Calculated properties

orthorhombic Ni₂Cu₃ (Immm, No. 71), +1% (100) biaxial strain / HISS (remark: doubtful: the cells may be in different spin or electronic states, so their differences needn't come from the stated change) / net magnetic moment μ 0.38 μB/atom
tetragonal MnAg₃Se₄ (I4̄2m, No. 121), ferromagnetic (001) planes stacked antiferromagnetically / HSE06 / net magnetic moment μ 0.00 μB/atom
rhombohedral CrAlF₆ (R3̄, No. 148) / RS-DDH / net magnetic moment μ 0.38 μB/atom
Co3Cu2Pd2Ni (P-4m2) / PBEsol+SOC / net magnetic moment μ 0.80 μB/atom
tetragonal NiAgIr₆ (P4/mmm, No. 123) / HSE12s (remark: doubtful: the run may have ended in a false, metastable or unconverged electronic or spin state) / net magnetic moment μ 0.74 μB/atom
tetragonal MgCrRh₄Ga₂ (P4/mmm, No. 123) / r2SCAN / net magnetic moment μ 0.00 μB/atom
CrMoB4 (P6/mmm) / r2SCAN+SOC / net magnetic moment μ 0.35 μB/atom
LaMnIn5 (P4/mmm) / PBEsol / net magnetic moment μ 0.38 μB/atom